| compound | space group | case | functional | volume [Å³ per atom] |
|---|---|---|---|---|
| Ti<sub>4</sub>BN<sub>3</sub> | Pm-3m, cubic | - | r²SCAN | 9.9 |
| InAl<sub>2</sub>N<sub>3</sub> | P-3m1, trigonal | external pressure of 1.5 GPa | PET-MAD-S 1.6 (machine-learned potential) | 9.6 |
| MgCdSc<sub>8</sub>Zr<sub>2</sub> | I4/mmm, tetragonal | - | PBEsol | 22.7 |
| Lu<sub>2</sub>TaNbO<sub>8</sub> | I-4, tetragonal | - | PBEsol | 11.7 |